Calculated properties

With r2SCAN+rVV10, we obtain for a top Sc atom (originally bonded to 5 F) carrying 2 acac (the surface has 2 F fewer) on ScF₃(100) (5-fold-coordinated site) (surface unit cell of 1.62 nm²) (remark: a state may be metastable; crowded by its periodic images) a Bader partial charge on the scandium atom of 2.26 e, a sum of the Bader charges of the ligands of -1.32 e, a Sc atom outward displacement of 0.12 Å, a bond length from the Sc atom to its nearest bonded surface atom of 2.01 Å and a number of bonds still linking the Sc atom to the surface of 4.